DFT results

Within G0W0+BSE, triclinic Nb2O5 in P-1 (at 16 GPa) is found to have a refractive index at 589 nm with excitons of 2.584. In experiments on Nb2O5 (B, C2/c) at ambient pressure, the refractive index is 2.64 (at 632.8 nm).
Within r²SCAN, triclinic AlGaMo4W2 in P1 is found to have an energy of formation of -0.16 eV per atom.
Within HSE, monoclinic AlGaInSb3 in Cm (remark: without LO-TO splitting) is found to have a top optical phonon of 313 cm⁻¹.
triclinic C6H12P2O8 in P-1 was studied in rVV10, where its mean electron mass equals 1.63 electron masses.
MgSc2Fe in P4/mmm (+2% biaxial strain in the (001) plane, other dimensions held) was studied in GGA-PBEsol, where its lowest optical phonon at the zone centre (negative if imaginary) equals 119.3 cm⁻¹.
ZrPdAuIn in F-43m (-1% biaxial strain in the (111) plane) was studied in r²SCAN-L, where its density of states within about 0.2 eV of the Fermi level equals 0.446 states/eV per atom, its mean Fermi velocity equals 5.718 10⁵ m/s, its energy relative to the unstrained cell equals 3.504 meV/atom and its mean in-plane stress, positive in tension equals -2.357 GPa.
rhombohedral MgO2Zn in R3m was studied in DFT-LDA, where its energy of formation equals -2.34 eV per atom.
trigonal Pt3S3Se7Ti2 in P3m1 (shear strain of +3.6% between the [11-20] and [1-100] directions) was studied in HSE06+D3(BJ), where its calculated band gap equals 0.00 eV.
rhombohedral Ag8F6S in R-3 was studied in PET-MAD-S 1.6+D3(BJ) (machine-learned potential), where its volume equals 15.7 Å³ per atom.
rhombohedral CS14 in R-3m (at 1 GPa) was studied in rVV10, where its lowest optical phonon at the zone centre (negative if imaginary) equals 36.73 cm⁻¹.
Within r²SCAN, MnCu4Hg5 in P4/mmm (+2.4% biaxial strain in the (001) plane) (remark: doubtful) is found to have an energy relative to the unstrained cell of 3.259 meV/atom.
Within r²SCAN, AgCu4In3 in P3m1 is found to have a volume of 17.2 Å³ per atom.